Calculated properties

| Compound | Space group | Case | Theory | Remark | Result |
|---|---|---|---|---|---|
| PtHgIn | P3m1, #156 | -3.6% biaxial strain in the (0001) plane | PBEsol | doubtful | energy relative to the unstrained cell 20.48 meV/atom |
| Ge3N2P2 | Pm | -1% biaxial strain in the (001) plane | SevenNet-0 (machine-learned potential) | - | energy relative to the unstrained cell 0.876 meV/atom; mean in-plane stress, positive in tension -0.854 GPa |
| SnGe6Si | P3m1 | +3% uniaxial strain along [0001] | GFN1-xTB (tight binding) | - | energy relative to the unstrained cell 7.065 meV/atom; uniaxial stress, positive in tension 2.977 GPa |
| zincblende HgSe | F4̄3m, #216 | +1.2% biaxial strain in the (111) plane | r²SCAN | - | energy relative to the unstrained cell 2.082 meV/atom; mean in-plane stress, positive in tension 0.957 GPa |
| cuprite (Cu₂O) | - | +1.5% uniaxial strain along [001], other dimensions held | PBE | - | energy relative to the unstrained cell 0.345 meV/atom; uniaxial stress, positive in tension 1.808 GPa |
| WTe₂ | - | free-standing 2D crystal, +4% uniaxial strain in its plane, at right angles to a shortest lattice vector, other dimensions held | MACE-MPA-0 (machine-learned potential) | - | energy relative to the unstrained cell 17.56 meV/atom; uniaxial stress, positive in tension 3.690 N/m |
| Pt₃Zn₃Sn₂ | Pm, #6 | +3.6% shear strain between [010] and [100] | PET-OMat-S (machine-learned potential) | - | energy relative to the unstrained cell 3.432 meV/atom; shear stress 1.682 GPa |
| 10H-SiC | P3m1, #156 | +3.6% biaxial strain in the (0001) plane, other dimensions held | SevenNet-l3i5 (machine-learned potential) | - | energy relative to the unstrained cell 42.74 meV/atom; mean in-plane stress, positive in tension 17.05 GPa |
| In₅P₂As₃ | R3m, #160 | +1.5% biaxial strain in the (11-20) plane | PET-OMAD-S (machine-learned potential) | - | energy relative to the unstrained cell 4.089 meV/atom; mean in-plane stress, positive in tension 1.607 GPa |
| Nb2O5 | Cmmm | -2.4% uniaxial strain along [100] | WC | - | energy relative to the unstrained cell 5.653 meV/atom; uniaxial stress, positive in tension -5.440 GPa |
| SnSi₄C₅ | R3m, #160 | -1% biaxial strain in the (10-10) plane | PET-OMat-S (machine-learned potential) | - | energy relative to the unstrained cell 3.433 meV/atom; mean in-plane stress, positive in tension -4.750 GPa |
| Zn₄GeSi₃N₈ | P4̄, #81 | +1.6% biaxial strain in the (110) plane, other dimensions held | PET-OMAD-S (machine-learned potential) | - | energy relative to the unstrained cell 7.701 meV/atom; mean in-plane stress, positive in tension 7.089 GPa |
| Mg₂TiGeO₆ | R3, #146 | -0.8% biaxial strain in the (0001) plane | MACE-MPA-0 (machine-learned potential) | - | energy relative to the unstrained cell 1.644 meV/atom; mean in-plane stress, positive in tension -3.200 GPa |
| Ti₃GeO₈ | P3m1, #156 | +1% biaxial strain in the (11-20) plane | rigid-ion Morse (force field) | - | energy relative to the unstrained cell 1.799 meV/atom; mean in-plane stress, positive in tension 1.287 GPa |
| wurtzite MgTe | - | -4.5% biaxial strain in the (0001) plane, other dimensions held | PBEsol | - | energy relative to the unstrained cell 38.44 meV/atom; mean in-plane stress, positive in tension -4.436 GPa |
| Cd₆S₃Se₂Te | P3m1, #156 | -0.75% biaxial strain in the (0001) plane | PBE | - | energy relative to the unstrained cell 0.905 meV/atom; mean in-plane stress, positive in tension -0.596 GPa |